DFT results

PuGe2 (plutonium germanide) (space group I41/amd) was studied in r2SCAN, where its dNN(Ge–Ge) equals 2.47 Å and its distance between the nearest plutonium and germanium atoms equals 3.14 Å.